Calculated properties

Calculations on the etch step (*O)GeF3 + HF(g) → *OH + GeF4(g) (HF breaking the last Ge-O back bond; once the site has reacted with 2 HF; Ge in place of the reacting Si atom; the site also has a dative bond to *OH) on α-cristobalite SiO$_{2}$ cut along the (101) plane and hydroxylated to 4.9 Q³ Si–OH groups per nm² (simulation cell of 1.63 nm²) with HSE06-D3(BJ)//r2SCAN+rVV10 (remark: the reference surface relaxed to a lower form; the saddle covers only part of the step) yield a calculated HOMO–LUMO gap of the thin slab at the transition state, including surface states of 7.09 eV. Calculations on the etch step (*N)3Si(NH2) + HCl(g) → (*N)3SiCl + NH3(g) (HCl replacing NH2) on amorphous Si$_{3}$N$_{4}$ slab bearing 4.3 NH$_{2}$ and 4.3 NH per square nanometer of surface (Si center with Si-N distances of 1.72, 1.75, 1.77 and 1.77 Å before reaction, 1.72 Å bond cleaved, 1.16 nm² simulation cell) with HSE06-D3(BJ)//r2SCAN+rVV10 (remark: one patch of a glass that a learned potential made; one site of one small amorphous model; the saddle covers only a later part of the step; the surface is metastable, as it has a lower form) yield a calculated HOMO–LUMO gap of the thin slab at the transition state, including surface states of 4.22 eV. With HSE06-D3(BJ)//r2SCAN+rVV10, we obtain for the reaction GeCl2(g) + Cl* → GeCl3* (insertion in a surface bond) at a surface Si atom on chlorine-covered Si(001) with a (2×1) reconstruction (in-plane supercell area of 2.36 nm²) (remark: its k-points omit Γ, so the gap may be too wide) a calculated gap between the highest occupied and lowest unoccupied levels of the unreacted thin slab (surface states included) of 2.28 eV, an E$_{HOMO}$ (slab, vs. vacuum, before reaction) of -6.70 eV, a position of the initial slab's lowest empty electronic state relative to E$_{vac}$ of -4.42 eV, a calculated HOMO–LUMO gap of the thin slab at the TS (including surface states) of 2.16 eV and a calculated band gap of the thin slab with adsorbed products (surface states included) of 2.29 eV.